crystal; symmetry; functional; formation energy per atom [eV/atom]
Rb2LiUH6; Fm-3m; r2SCAN; -0.15
Li3Pt2; R-3m; r2SCAN; -0.47
Sr2PtGeO6; I4/m; r2SCAN; -2.03
Mg2Pt2Ga; Immm; PBE; -0.78
Os3P; P63/mmc; PBE; 0.56
YbAu2; I4/mmm; PBE; -0.73
Rh3Be5Si; Amm2; r2SCAN; -0.41
Cs2MgGe4; Fddd; r2SCAN; -0.19
Fe3PtH; Pm-3m; r2SCAN; -0.10
Li2BaMgN2; P-4m2; r2SCAN; -0.58
Zr2CrFeGe2; P2_1/m; r2SCAN; -0.59
FeHF3(HF2); Cc; r2SCAN+U; -2.10
YMn2H6; F-43m; r2SCAN; -0.38
FeF3·2H2O; C2/m; r2SCAN+U+rVV10; -1.70
Tl2Ag2SnTe4; P2/c; r2SCAN+rVV10; -0.21
CsBaBiPoO6; F-43m; HSE06; -1.36